Computed values

r²SCAN+rVV10 run on amorphous phase of SiO2, one HF molecule, at one cell's lowest site, centred 2.63 Å from the nearest atom of the undisturbed glass, closest contact H to O 1.73 Å, at rest (remark: a learned potential made the glass) finished: net Bader charge on the molecule = -0.03 e, molecular bond length d = 0.948 angstrom, displacement of the most displaced atom of the amorphous host = 0.11 angstrom, glass strain energy = 0.05 eV